Calculated properties

SiH(NMe2)3 adsorbed on α-cristobalite SiO2(101) with 4.9 F per nm², coverage 0.61 per nm², intact
functional: r²SCAN+rVV10
nearest nonbonded approach of adsorbate H to surface F: 2.48 Å